Calculations on a gallium atom occupying a magnesium lattice site (GaMg) in wurtzite MgTe (space group P6₃mc, #186) (site fraction 1/18) with mBJ yield a maximum spin magnetic moment on a single atom of 0.255 Bohr magnetons. With PBE+D2, we obtain for a 2D sheet of rhombohedral CrCl₃ (2 layers thick) a maximum spin magnetic moment on a single atom of 2.660 Bohr magnetons. Calculations on a 2D sheet of MnBi₂Te₄ (space group R3̄m, #166) (1-layer) with vdW-DF-cx yield a maximum spin magnetic moment on a single atom of 4.327 Bohr magnetons. Calculations on a 2D sheet of CdCl2-type CoCl₂ (5 layers thick) with rVV10 yield a maximum spin magnetic moment on a single atom of 2.507 Bohr magnetons. With PBEsol, we obtain for a copper atom occupying a calcium lattice site (CuCa) (6-fold site) in Ca₂AsCl (space group P3m1, #156) ((0001) biaxial strain ε∥ = +1.5% (ordered-cell indexing), 1 of 18 sublattice sites) a maximum spin magnetic moment on a single atom of 0.152 Bohr magnetons. With LDA+U, we obtain for a sheet of H2CuSO5 (space group P-1) (1 layer) a maximum spin magnetic moment on a single atom of 0.674 Bohr magnetons. Calculations on a 2D sheet of CrBr₃ (space group R3̄, #148) (1-layer) with LAK yield a maximum spin magnetic moment on a single atom of 3.030 Bohr magnetons. With RPBE, we obtain for Cd₃CoSe₂S₂ (space group Amm2, #38) a maximum spin magnetic moment on a single atom of 2.274 Bohr magnetons.